First-principles data

- monoclinic W4SeS3Te4 (Cm): PET-OMAD-S+D3(BJ) (machine-learned potential) G_H 42.89 GPa, Hill Young's modulus E_H 106.4 GPa, highest Γ-point phonon frequency of the simulation cell 388.7 1/cm, ΔE_mix vs. Pm WSeTe and Pm WSTe 2.796 meV/atom, Poisson's ratio (Hill) 0.240
- tetragonal W2V2Ge3Si5 (P4mm): SevenNet-l3i5 (machine-learned potential) G_H 86.26 GPa, Hill Young's modulus E_H 228.9 GPa, elastic tensor component C11 373.3 GPa, elastic tensor component C12 145.8 GPa, elastic tensor component C13 111.2 GPa, elastic tensor component C33 509.4 GPa
- cubic Cs2HgSe (Fm-3m): SevenNet-0 (machine-learned potential) G_H 7.17 GPa, Hill Young's modulus E_H 18.62 GPa, elastic tensor component C11 20.96 GPa, elastic tensor component C12 12.59 GPa, elastic tensor component C44 10.27 GPa, Poisson's ratio (Hill) 0.298
- orthorhombic Zr3MoW2Si3 (Amm2): PET-OMat-S (machine-learned potential) G_H 93.25 GPa, Hill Young's modulus E_H 238.2 GPa, Poisson's ratio (Hill) 0.277, polycrystalline longitudinal elastic wave velocity v_l 5.810 km/s, v_t (polycrystal) 3.225 km/s, Debye temperature from elastic wave velocities 416.7 K
- monoclinic Na4AuI2Cl (P2/m): PBEsol G_H 10.01 GPa, Hill Young's modulus E_H 25.57 GPa, highest Γ-point phonon frequency of the simulation cell 194.4 1/cm, Poisson's ratio (Hill) 0.278, polycrystalline longitudinal elastic wave velocity v_l 2.773 km/s, v_t (polycrystal) 1.538 km/s
- rhombohedral Rb3MoO3F3 (R3): MACE-MPA-0 (machine-learned potential) G_H 12.13 GPa, Hill Young's modulus E_H 31.86 GPa, elastic tensor component C11 47.46 GPa, elastic tensor component C12 23.62 GPa, elastic tensor component C13 21.00 GPa, elastic tensor component C33 34.17 GPa
- WMo2Ta (P4/mmm): PET-OMAD-S (machine-learned potential) G_H 91.61 GPa, Hill Young's modulus E_H 244.7 GPa, elastic tensor component C11 405.7 GPa, elastic tensor component C12 171.6 GPa, elastic tensor component C13 169.0 GPa, elastic tensor component C33 399.2 GPa
- rhombohedral K5AuAs2 (R-3m): PBEsol G_H 8.14 GPa, Hill Young's modulus E_H 21.50 GPa, elastic tensor component C11 35.89 GPa, elastic tensor component C12 17.37 GPa, elastic tensor component C13 5.74 GPa
- orthorhombic NiGe2 (Pnnm): PET-OMat-S (machine-learned potential) G_H 34.03 GPa, Hill Young's modulus E_H 91.80 GPa, Poisson's ratio (Hill) 0.349, polycrystalline longitudinal elastic wave velocity v_l 4.527 km/s, v_t (polycrystal) 2.182 km/s, Debye temperature from elastic wave velocities 291.0 K
- monoclinic TaV2N (C2/m): MACE-MPA-0 (machine-learned potential) G_H 74.83 GPa, Hill Young's modulus E_H 197.7 GPa, Poisson's ratio (Hill) 0.321, polycrystalline longitudinal elastic wave velocity v_l 5.323 km/s, v_t (polycrystal) 2.735 km/s, Debye temperature from elastic wave velocities 394.9 K
- cubic YZrLi2 (Fm-3m): SevenNet-l3i5 (machine-learned potential) G_H 21.25 GPa, Hill Young's modulus E_H 54.24 GPa, elastic tensor component C11 60.26 GPa, elastic tensor component C12 30.49 GPa, elastic tensor component C44 26.97 GPa, Poisson's ratio (Hill) 0.276
- GaAlSe3 (R3c): PET-OMAD-S (machine-learned potential) G_H 29.52 GPa, Hill Young's modulus E_H 78.39 GPa, elastic tensor component C11 127.3 GPa, elastic tensor component C12 59.12 GPa, elastic tensor component C13 46.06 GPa, elastic tensor component C33 125.8 GPa
- tetragonal PoAlGaTe4 (I-4): PBEsol G_H 18.88 GPa, Hill Young's modulus E_H 43.92 GPa, elastic tensor component C11 47.11 GPa, elastic tensor component C12 1.23 GPa, elastic tensor component C13 9.77 GPa
- rhombohedral BiFeB2O6 (R-3): PET-OMat-S (machine-learned potential) (remark: not the ground state) G_H 61.97 GPa, Hill Young's modulus E_H 162.3 GPa, elastic tensor component C11 281.3 GPa, elastic tensor component C12 110.3 GPa, elastic tensor component C13 95.92 GPa, elastic tensor component C33 164.3 GPa
- monoclinic La2YCu3O6 (C2/m): PBEsol G_H 29.18 GPa, Hill Young's modulus E_H 80.75 GPa, highest Γ-point phonon frequency of the simulation cell 660.3 1/cm, ΔE_mix vs. R-3m LaCuO2 and R-3m YCuO2 7.951 meV/atom, Poisson's ratio (Hill) 0.384, polycrystalline longitudinal elastic wave velocity v_l 5.352 km/s
- monoclinic LiGaSTe (Cc): MACE-MPA-0+D3(BJ) (machine-learned potential) G_H 16.13 GPa, Hill Young's modulus E_H 42.58 GPa, Poisson's ratio (Hill) 0.320, polycrystalline longitudinal elastic wave velocity v_l 3.846 km/s, v_t (polycrystal) 1.978 km/s, Debye temperature from elastic wave velocities 229.3 K
- InAl2P2N (P3m1): PET-OMAD-S (machine-learned potential) G_H 42.06 GPa, Hill Young's modulus E_H 109.7 GPa, elastic tensor component C11 159.6 GPa, elastic tensor component C12 61.43 GPa, elastic tensor component C13 54.26 GPa, elastic tensor component C33 179.8 GPa
- BiSb3STe5 (Pm): SevenNet-0+D3(BJ) (machine-learned potential) G_H 11.99 GPa, Hill Young's modulus E_H 32.74 GPa, Poisson's ratio (Hill) 0.365
- triclinic BaSrB2O5 (P1): PBEsol G_H 25.81 GPa, Hill Young's modulus E_H 68.97 GPa, Poisson's ratio (Hill) 0.336, polycrystalline longitudinal elastic wave velocity v_l 5.007 km/s, v_t (polycrystal) 2.487 km/s
- MgPbSn4Se3S3 (P2/m): r²SCAN G_H 28.42 GPa, Hill Young's modulus E_H 70.97 GPa, highest Γ-point phonon frequency of the simulation cell 231.8 1/cm, Poisson's ratio (Hill) 0.249, polycrystalline longitudinal elastic wave velocity v_l 3.889 km/s, v_t (polycrystal) 2.249 km/s
- In5GaSb6 (P3m1): PET-MAD-S 1.6 (machine-learned potential) G_H 20.87 GPa, Hill Young's modulus E_H 54.06 GPa, elastic tensor component C11 74.41 GPa, elastic tensor component C12 32.01 GPa, elastic tensor component C13 23.48 GPa, elastic tensor component C33 88.95 GPa
- trigonal CsNaZn2P2 (P-3m1): PET-OMat-S (machine-learned potential) G_H 26.34 GPa, Hill Young's modulus E_H 64.55 GPa, elastic tensor component C11 117.3 GPa, elastic tensor component C12 33.45 GPa, elastic tensor component C13 10.64 GPa, elastic tensor component C33 48.98 GPa
- tetragonal LaAu4 (I4/mmm): PET-OMat-S (machine-learned potential) G_H 13.24 GPa, Hill Young's modulus E_H 37.96 GPa, elastic tensor component C11 128.1 GPa, elastic tensor component C12 89.32 GPa, elastic tensor component C13 74.42 GPa, elastic tensor component C33 127.1 GPa
- trigonal AuCuCoSn (P3m1): PET-OMat-S (machine-learned potential) G_H 20.24 GPa, Hill Young's modulus E_H 56.81 GPa, elastic tensor component C11 118.2 GPa, elastic tensor component C12 95.42 GPa, elastic tensor component C13 76.25 GPa, elastic tensor component C33 152.4 GPa
- rhombohedral PbGe4S2Se3 (R3m): PET-OMat-S (machine-learned potential) G_H 19.37 GPa, Hill Young's modulus E_H 49.02 GPa, elastic tensor component C11 78.44 GPa, elastic tensor component C12 22.29 GPa, elastic tensor component C13 24.90 GPa, elastic tensor component C33 35.12 GPa
- SnGe4 (Imma): PET-OMat-S (machine-learned potential) G_H 32.76 GPa, Hill Young's modulus E_H 80.75 GPa, Poisson's ratio (Hill) 0.233, Vickers hardness H_V from an empirical formula 4.946 GPa, polycrystalline longitudinal elastic wave velocity v_l 4.273 km/s, v_t (polycrystal) 2.522 km/s
- tetragonal Ir2Ni2GeSi (P4mm): MACE-MPA-0 (machine-learned potential) G_H 50.23 GPa, Hill Young's modulus E_H 140.1 GPa, elastic tensor component C11 277.7 GPa, elastic tensor component C12 220.4 GPa, elastic tensor component C13 163.8 GPa, elastic tensor component C33 349.8 GPa
- tetragonal Mo2RuNi (P4/mmm): PET-OMAD-S (machine-learned potential) G_H 118.8 GPa, Hill Young's modulus E_H 308.3 GPa, elastic tensor component C11 343.6 GPa, elastic tensor component C12 233.1 GPa, elastic tensor component C13 181.9 GPa, elastic tensor component C33 403.1 GPa
- Cu2HgSnTe4 (I-42m): PET-OMAD-S (machine-learned potential) G_H 16.66 GPa, Hill Young's modulus E_H 44.84 GPa, elastic tensor component C11 61.69 GPa, elastic tensor component C12 43.04 GPa, elastic tensor component C13 41.32 GPa, elastic tensor component C33 61.41 GPa
- Mg2CdZnSe2S2 (Cm): PBEsol G_H 18.24 GPa, Hill Young's modulus E_H 49.40 GPa, highest Γ-point phonon frequency of the simulation cell 341.9 1/cm, ΔE_mix vs. Cm Mg2CdZnSe4 and Cm Mg2CdZnS4 3.055 meV/atom, Poisson's ratio (Hill) 0.354, polycrystalline longitudinal elastic wave velocity v_l 4.552 km/s
- monoclinic ScBrI2 (Cm): LDA G_H 3.42 GPa, Hill Young's modulus E_H 9.22 GPa, Poisson's ratio (Hill) 0.348
- orthorhombic Rb2CaClI3 (Immm): PBEsol G_H 5.69 GPa, Hill Young's modulus E_H 15.14 GPa, highest Γ-point phonon frequency of the simulation cell 285.8 1/cm, Poisson's ratio (Hill) 0.331, polycrystalline longitudinal elastic wave velocity v_l 2.527 km/s, v_t (polycrystal) 1.270 km/s